- a-SiO₂ (4.1 OH/nm²), band of the bend of CH bonded to two C and Hf (mixed with the C-C stretch of CH bonded to two C and Hf; the 4th highest in wavenumber of 6 such; 2 modes per cell) at the reacting site before the step O-H* + (O)2Hf(C5H5)(NMe2)* → (O)3Hf(C5H5)* + HNMe2 (earlier: HfCp(NMe2)3 binds at O-H and loses NMe2 as HNMe2, then the grafted group loses NMe2 as HNMe2 to another O-H), in-plane cell area of 1.5 nm²: rev-vdW-DF2 (remark: not checked against measurements; one small patch, and a learned potential made the glass) integrated IR absorption intensity per cell, polarised along the surface normal 21 km/mol
- clean Si₀.₂₅Ge₀.₇₅(001) with the 2×1 reconstruction, band of the antisymmetric deformation of CH3 bonded to Si (2 modes per cell) at the reacting site after the step SiH3CH3(g) → SiH2CH3* + H* (at the two atoms of one dimer (bare Si and bare Si)), in-plane cell area of 2.5 nm²: PBEsol (remark: not checked against measurements; the product may have lower forms) integrated IR absorption intensity per cell, polarised along the surface normal 4.4 km/mol
- pristine Ru(0001) slab, band of the symmetric N-C stretch of CH3 bonded to N (5 modes per cell) at the reacting site after the step Ta(NMe2)5 → Ta(NMe2)4* + NMe2*, in-plane cell area of 1.0 nm²: r²SCAN+rVV10 (remark: not checked against measurements; the product may have lower forms) integrated IR absorption intensity per cell, polarised along the surface normal 69 km/mol
- NH₂/NH-terminated amorphous Si₃N₄ (4.3 NH₂/nm², 4.3 NH/nm²), band of the Si-N stretch of NH2 bonded to Si (mixed with the motion of the slab's own bonds; 6 modes per cell), in-plane cell area of 1.2 nm²: PBEsol (remark: not checked against measurements; one small patch, and a learned potential made the glass) integrated IR absorption intensity per cell, polarised along the surface normal 110 km/mol
- a-InGaZnO₄ (6.9 OH/nm²), band of the twist of SiH2 bonded to N and O (mixed with the C-C stretch of CH3 bonded to C; one mode per cell) at the reacting site before the step O-H* + O-SiH2(NHtBu)* → (O)2SiH2* + tBuNH2 (earlier: SiH2(NHtBu)2 binds at O-H and loses NHtBu as tBuNH2), in-plane cell area of 1.2 nm²: r²SCAN+rVV10 (remark: not checked against measurements; one small patch, and a learned potential made the glass) integrated IR absorption intensity per cell, polarised along the surface normal 0.5 km/mol
- Mo(110)-(2×1)-O with O in threefold hollows at half-monolayer coverage, band of the antisymmetric Mo-O stretch of O bonded to three Mo (the higher in wavenumber of 2 such; 8 modes per cell), in-plane cell area of 1.1 nm²: rev-vdW-DF2 (remark: not checked against measurements) integrated IR absorption intensity per cell, polarised along the surface normal 0.8 km/mol
- otherwise H-covered Si(001)-2×1, band of the bend of SiH bonded to three Si (2 modes per cell) beside the reacting site before the step H2O(g) → OH* + H* (at the two atoms of one dimer (bare Si and bare Ge)), 2.4 nm² cell: PBEsol (remark: not checked against measurements; rough, from few k-points) in-plane IR intensity per cell (x + y) 560 km/mol
- Ge (001) (2×1 phase, Cl-capped elsewhere), band of the antisymmetric Si-H stretch of SiH3 bonded to Ge (2 modes per cell) at the reacting site after the step SiH4(g) → SiH3* + H* (at the two atoms of one dimer (bare Ge and bare Ge)), in-plane cell area of 2.6 nm²: PBEsol (remark: not checked against measurements; the product may have lower forms) integrated IR absorption intensity per cell, polarised along the surface normal 0.9 km/mol
- hydroxylated monoclinic HfO₂(-111) with terminal and bridging OH densities of 2.3 and 2.3 nm⁻² respectively, band of the antisymmetric S-O stretch of O bonded to Hf and S (one mode per cell) at the reacting site after the step OH* + MeSO3H → O3SMe* + H2O, in-plane cell area of 1.3 nm²: rev-vdW-DF2 (remark: not checked against measurements; the product may have lower forms) integrated IR absorption intensity per cell, polarised along the surface normal 7.1 km/mol
- AlN(10-10) (bare), band of the C-H stretch of CH3 bonded to N (the 6th highest in wavenumber of 6 such; one mode per cell) at the reacting site after the step Hf(NMe2)4 → Hf(NMe2)3* + NMe2*, in-plane cell area of 0.9 nm²: rev-vdW-DF2 (remark: not checked against measurements; the product may have lower forms) integrated IR absorption intensity per cell, polarised along the surface normal 36 km/mol
- hydroxylated α-Al₂O₃(0001) slab bearing 15.3 bridging OH per square nanometer of surface, band of the bend of OH bonded to two Al (mixed with the bend of OH bonded to two Al and Ti; the 3rd highest in wavenumber of 3 such; 2 modes per cell) at the reacting site after the step O-SiMe3* + TiCl4 → O-TiCl3* + SiMe3Cl (earlier: SiMe3(NMe2) binds at O-H and loses NMe2 as HNMe2), in-plane cell area of 1.4 nm²: rev-vdW-DF2 (remark: not checked against measurements; the product may have lower forms; less sure, as it couples to atoms that were held) integrated IR absorption intensity per cell, polarised along the surface normal 28 km/mol
- pristine Al(111) slab, band of the bend of CH bonded to two C and Ru (mixed with the C-C stretch of CH bonded to two C and Ru; the 4th highest in wavenumber of 6 such; 2 modes per cell) at the reacting site after the step RuCp2 → Ru(C5H5)* + C5H5*, in-plane cell area of 1.1 nm²: r²SCAN+rVV10 (remark: not checked against measurements; the product may have lower forms) integrated IR absorption intensity per cell, polarised along the surface normal 0.1 km/mol